Calculated properties

- Pd₃Se₈ [R3̄, No. 148]: HSE03 DOS near EF (about ±0.4 eV) 0.477 states/eV per atom